First-principles data

Li₄CdN₂ [R3̄m] | r²SCAN | formation energy -0.39 eV/atom
YPd₂Ga [Fm3̄m] | BLYP | formation energy -0.80 eV/atom
SrHf2Pt2 [I4/mmm] | r²SCAN | formation energy -0.92 eV/atom
Ni4ZnSb [C2/m] | r2SCAN+rVV10 | formation energy -0.07 eV/atom
L21 TiFe₂Ge | GGA-PBEsol | formation energy -0.56 eV/atom
BaCaGeS₄ [P2₁/m] | PET-MAD-S 1.6 (machine-learned potential) | formation energy -1.68 eV/atom
Lu3RhNi2 [P4/mmm] | r2SCAN+rVV10 | formation energy -0.63 eV/atom
In₆PSb₅ [C222] | PET-MAD-S 1.6 (machine-learned potential) | formation energy -0.24 eV/atom
BaMg₅P₄ [P3̄m1] | HSE | formation energy -0.89 eV/atom
K₂SbO₃F [I4mm] | GGA-PBEsol | formation energy -1.87 eV/atom
HfZrHg2 [P4mm] | HSE | formation energy -0.09 eV/atom
Ta₅Ru₃ [Cmmm] | SCAN | formation energy -0.37 eV/atom
VNi₆Sn [P4/mmm] | BEEF-vdW | formation energy -0.20 eV/atom
V₃Pd₄ [P6/mmm] | DFT-LDA | formation energy -0.19 eV/atom
NaLaSe2 [R-3m] | PET-MAD-S 1.6 (machine-learned potential) | formation energy -2.05 eV/atom
TiMoSe₄ [P6̄m2] | RPA@r2SCAN | formation energy -0.90 eV/atom